Calculated properties

Al_5 on unpassivated Si(100) p(2×2) (buckled-dimer reconstruction), lowest heaped or upright form by r2SCAN+rVV10 => r$_{min}$(Al-Al) within the cluster 2.52 Å, min. distance to a surface silicon atom 2.44 Å, sum of the Bader charges of the cluster atoms 3.45 e, net spin magnetisation of the cluster by Hirshfeld partitioning 0.5 μ_B, binding energy of the cluster to the surface, relative to the free cluster in the same frozen geometry (positive if bound) 9.79 eV